{"formula": "InGaZnO4", "sg": "P2/m", "case": "vacancy of In, Ga and Zn ordered in rows, charge -1, spin 1, on the In site with 6 O at a mean 2.19 Å, about C2h symmetry, nucleus: In with 6 O at 2.09 to 2.26 Å, 2.23 Å from the atom with the most spin, mean of 4 alike", "xc": "HSE", "remark": "this charge is never the stable one; the isotropic part lacks core polarization", "principal ¹¹⁵In hyperfine value (smallest in size) [MHz]": -38.3, "principal ¹¹⁵In hyperfine value (middle in size) [MHz]": -38.7, "principal ¹¹⁵In hyperfine value (largest in size) [MHz]": -41.7}
{"formula": "Me2O adsorbed on hydroxylated α-Al2O3(0001), with 15.3 bridging OH per nm²", "case": "0.73 intact molecules per nm²", "xc": "ωB97M-V//r2SCAN+rVV10", "remark": "not checked against measurements", "adsorption energy (negative if bound) [eV]": -0.53}